crystal, space group, case, method, strain energy Es [meV atom⁻¹], uniaxial stress σ (positive in tension) [GPa]
Fe₂Co₃Pt, P3̄m1, -2.4% uniaxial strain parallel to [0001], EAM (force field), 7.360, -8.972